With PBE, we obtain for BaSrHf2O6 in Pmm2 (+2.4% uniaxial strain along [001]) a longest Ba–X distance (X = first-shell neighbor) of 3.069 angstrom and an average transverse strain of -0.565 %.
Calculations on Ti2SrBaO6 in Cm, No. 8 (-0.8% equibiaxial strain in (010)) with PBEsol yield a longest Ba–X distance (X = first-shell neighbor) of 2.860 angstrom and a perpendicular strain ε⊥ along the (010) normal of 0.443 %.
With r2SCAN, we obtain for TaScBa2O6 in Pmm2, No. 25 a longest Ba–X distance (X = first-shell neighbor) of 3.081 angstrom.
Calculations on SnTiBa2O6 in Amm2, No. 38 (ε_[001] = +2%, uniaxial) with r2SCAN yield a longest Ba–X distance (X = first-shell neighbor) of 3.068 angstrom and an average transverse strain of -0.337 %.
With PBEsol, we obtain for CdBa3F8 in Pm, No. 6 (ε_[100] = -1.2%, uniaxial) a longest Ba–X distance (X = first-shell neighbor) of 3.034 angstrom and an average transverse strain of 0.334 %.
Calculations on Ni2BaAs2 in C2/m, No. 12 (-1.2% equibiaxial strain in (001)) with PBEsol yield a longest Ba–X distance (X = first-shell neighbor) of 4.177 angstrom and a perpendicular strain ε⊥ along the (001) normal of 0.952 %.
With PBE, we obtain for orthorhombic perovskite ZrBaS3 a longest Ba–X distance (X = first-shell neighbor) of 3.442 angstrom.
Calculations on BaTiO3 in C2221 with PBEsol yield a longest Ba–X distance (X = first-shell neighbor) of 3.017 angstrom.
Calculations on BaNi2GeAs in C2/m (-1% uniaxial strain along [010]) with PBEsol yield a longest Ba–X distance (X = first-shell neighbor) of 3.852 angstrom and an average transverse strain of 0.328 %.
Calculations on BiBa4As in Cmcm, No. 63 with PBE yield a longest Ba–X distance (X = first-shell neighbor) of 4.373 angstrom.
Calculations on Zr5CaBa4O15 in Cmmm, No. 65 with PBE yield a longest Ba–X distance (X = first-shell neighbor) of 3.099 angstrom.
Calculations on BaB2S4 in Cc (-1.2% biaxial strain in the (100) plane) with PBEsol yield a longest Ba–X distance (X = first-shell neighbor) of 3.372 angstrom and a perpendicular strain ε⊥ along the (100) normal of 1.293 %.
With r2SCAN, we obtain for Mg4CaBaP4 in P2/m, No. 10 (+2% equibiaxial strain in (100)) a longest Ba–X distance (X = first-shell neighbor) of 3.232 angstrom and a perpendicular strain ε⊥ along the (100) normal of -1.087 %.
Calculations on SrBaSi4 in P2/m, No. 10 (-0.75% equibiaxial strain in (010)) with PBEsol yield a longest Ba–X distance (X = first-shell neighbor) of 3.248 angstrom and a perpendicular strain ε⊥ along the (010) normal of 0.428 %.
Calculations on Zr2PbBaO6 in Pmm2, No. 25 (ε_[010] = -1%, uniaxial) with PBEsol yield a longest Ba–X distance (X = first-shell neighbor) of 3.128 angstrom and an average transverse strain of 0.257 %.
Calculations on Ba2SrTi3O9 in Cmmm (+2% biaxial strain in the (001) plane) with PBEsol yield a longest Ba–X distance (X = first-shell neighbor) of 2.885 angstrom and a perpendicular strain ε⊥ along the (001) normal of -1.245 %.
Calculations on Zr2SrBa3O8 in Amm2, No. 38 with r2SCAN yield a longest Ba–X distance (X = first-shell neighbor) of 2.961 angstrom.
With r2SCAN, we obtain for CoBaF4 in Cmc21, No. 36 (+0.5% equibiaxial strain in (001)) a longest Ba–X distance (X = first-shell neighbor) of 2.818 angstrom and a perpendicular strain ε⊥ along the (001) normal of -0.591 %.